the reaction Ti(NH2)F4* → Ti(NH)F4* + H* on N/Ti-terminated TiN(100) was studied in harmonic transition-state theory on optB88-vdW//rev-vdW-DF2 (remark: the same calculation in rev-vdW-DF2 missed its lab check on barriers), where its log10(k_1/s⁻¹), forward step, T = 200 °C equals -0.1, its log10(k_1/s⁻¹), forward step, T = 300 °C equals 2.1, its log10(k_1/s⁻¹), forward step, T = 400 °C equals 3.7 and its log10 k_b (s⁻¹ per site, unit coverages) at 300 °C equals 7.0.

Within HSE06, polar orthorhombic (Pca21) HfO2 with Y on 6.25% of the cation sites, Sc on 6.25% of the cation sites and compensating vacancies on 3.12% of the O sites (stress-free, one quasi-random Hf28Y2Sc2O62 cell) (remark: not checked against measurements) is found to have a theoretical energy band gap (counting any defect levels) of 5.28 eV.

Within harmonic transition-state theory on r²SCAN+rVV10//rev-vdW-DF2, Ti(CH₃CH(CH₂)CH₃)Br₃(ad) → TiBr₃(ad) + CH₃CH(CH₂)CH₃(ad) on Al₃Ti(110) (Al-terminated) (remark: the same calculation in rev-vdW-DF2 missed its lab check on barriers) is found to have a log10(k_1/s⁻¹), forward step, T = 200 °C of 8.0, a log10(k_1/s⁻¹), forward step, T = 300 °C of 8.8 and a log10(k_1/s⁻¹), forward step, T = 400 °C of 9.4.

a free-standing (001) film of 2 cation layers cut from α-PbO2-type (Pbcn) TiO2 (indexed on a 4.5 × 5.5 × 4.9 Å cell, bare) was studied in one-shot HSE06 on r²SCAN+rVV10 orbitals and geometries (remark: not checked against measurements; the film left that phase as it relaxed, and what it became depends on the search; the k-mesh can miss a band edge), where its mean ionization potential (IP) of the top and bottom surfaces equals 7.99 eV.

Within LDA, TiO₂:Be (rutile, 1 Be_Ti + 1 V_O in 8 f.u.) (lowest arrangement found, stress-free, space group P1) (remark: not checked against measurements) is found to have a theoretical energy band gap of 2.34 eV.

the gas-phase dissociation GaMe2(GeH3) → GaMe(GeH3) + CH3 was studied in B2GP-PLYP-D3(BJ)//ωB97X-D3(BJ) (remark: not checked against measurements), where its ΔE_diss(0 K) equals 3.09 eV.

a-Ir₆₅Al₃₅ (melt-quenched) was studied in PBEsol (remark: a learned potential made the glass), where its density (ρ) equals 15.4 g cm⁻³.

An O atom (bonded to 3 Ga; 3.30 Å from the defect) at interstitial H (charge +1; as a hydroxyl; nearest metals Ga at 2.5 Å, Ga at 2.5 Å, Ga at 2.7 Å, Ga at 3.3 Å and Ga at 3.5 Å) in amorphous oxide of In and Ga in the atomic ratio 1:2 was studied in LAK on r²SCAN geometries (remark: such values missed their lab check; a learned potential made the glass), where its C_Q(¹⁷O) equals -5.81 MHz.

Within CCSD(T)//ωB97M-V, the gas-phase reaction cyclo[C(CH3)(SiH3)CHCHCHCH] → cyclo[CH(CH3)CHCHCHCH] + SiH2 (remark: the same calculation in ωB97M-V missed its lab check on main-group barriers) is found to have an activation enthalpy ΔH‡ at 298 K, one step of 276.6 kJ mol⁻¹.

The reaction Ge2H6(g) + Cl* → GeH3* + GeH3Cl(g) (exchange with a surface group; the two bonds swap partners) at a surface Si atom on Cl-covered Si(001)-2×1 (2.36 nm² cell) was studied in r²SCAN+rVV10 (remark: not checked against measurements; other bonds change too; the product isn't quite the equation's), where its ΔE_rxn from the separated reactants to the separated products equals 1.39 eV and its energy change from separated reactants to products still adsorbed on the surface equals 1.54 eV.

Within ωB97X-D3(BJ), gaseous Sn(OAc)⁻ (triplet, rearranged, anion of: (acetato)tin) is found to have a zero-point energy correction of 1.366 eV, a lowest harmonic vibrational frequency of 44 cm-1 and a highest vibrational frequency in the harmonic approximation of 3159 cm-1.

Al_Si–Naᵢ in alpha-quartz silicon dioxide (charge 0, C1 symmetry, atom: the defect's Al, with 4 O as neighbours) was studied in RPBE at r²SCAN's lattice, where its ω_E (stiffest axis, all other atoms clamped) equals 609 cm-1.